Simulation summary

According to rev-vdW-DF2//r2SCAN+rVV10, the reaction Hf(NMe2)4 → Hf(NMe2)3* + NMe2* (Hf(NMe2)4 = tetrakis(dimethylamido)hafnium) at a full inhibitor layer of acetic acid (bound by AcOH → C2H3O2* + ½ H2; 7.4 per nm²), less one molecule per cell, on bare W(110) surface (1.48 nm² cell) (remark: not checked against measurements; from a constrained structure, not a true saddle; the inhibitors move aside, over an unknown barrier) has an E_TS − E(separated reactants) of 3.68 eV, a ΔE‡ (from the adsorbed state) of 4.12 eV and a ΔE_TS, inhibited minus uninhibited surface, each at its best site of 6.68 eV.